Task: estimate the DFT (PBEsol) result for a (110)-oriented surface of Ag4CuZn5 in P4/mmm (thickness t = 8.4 Å) (remark: doubtful).
Answer: electronic density of states near the Fermi level (within about 0.2 eV) 0.220 states/eV per atom

Task: estimate the DFT (PBEsol) result for Li2SeO4 in P4122.
Answer: isotropic shear modulus μ (Hill approximation) 45.87 GPa, Young's modulus (Voigt–Reuss–Hill average) 115.9 GPa, elastic tensor component C11 150.8 GPa, elastic tensor component C12 38.58 GPa, elastic tensor component C13 61.09 GPa and elastic tensor component C33 113.0 GPa